* dissociation of adsorbed Hacac into adsorbed acac and H on Mo(110), Hacac: acetylacetone (enol), acac: acetylacetonate: harmonic transition-state theory on rev-vdW-DF2 (remark: this method missed its lab check on barriers) log10 of the forward rate coefficient in s⁻¹ at 200 °C 8.6, log10 of the forward rate coefficient in s⁻¹ at 300 °C 9.5, log10 of the forward rate coefficient in s⁻¹ at 400 °C 10.2, lg(k_rev/s⁻¹) at 300 °C, site-normalised, unit coverages -2.6, log10 of the reaction probability per gas-surface collision at 300 °C 0.0
* CHCHCHCHCCHC* → CHCHCCHC* + C2H2* on Rh(111): harmonic transition-state theory on r²SCAN+rVV10//rev-vdW-DF2 (remark: the same calculation in rev-vdW-DF2 missed its lab check on barriers; the slab's lower magnetic state isn't used) log10 of the forward rate coefficient in s⁻¹ at 200 °C 1.2, log10 of the forward rate coefficient in s⁻¹ at 300 °C 3.3, log10 of the forward rate coefficient in s⁻¹ at 400 °C 4.8, lg(k_rev/s⁻¹) at 300 °C, site-normalised, unit coverages 4.1